In-Ga-Zn oxide (amorphous, 2:1:2 metal atomic ratio), O atom (neighbours Ga at 1.79 Å (which has 4 O), In at 2.09 Å (5 O), In at 2.13 Å (5 O); 2.31 Å from the defect) at an O vacancy holding one H (charge +1; as H on metal; the missing O was bonded to 2 In, 1 Ga and 1 Zn; nearest metals Zn at 1.9 Å, In at 2.2 Å, Ga at 2.4 Å, In at 2.6 Å and Zn at 3.1 Å)
functional: LAK on r2SCAN geometries
remark: such values missed their lab check; a learned potential made the glass
¹⁷O NMR quadrupolar coupling parameter C_Q: 4.52 MHz
asymmetry parameter η of the electric field gradient tensor: 0.50

Zn_W in W(100) (site depth 4.6 Å)
functional: rev-vdW-DF2
remark: this method missed its lab check on pure metals
formation energy of substitutional Zn on the W site (referenced to the elemental solids): 1.43 eV